We ran DFT (PBE) on BaIn2Te4 [Cccm] (compare: elements) and found that its bandgap (GGA-PBE) is 0.98 eV.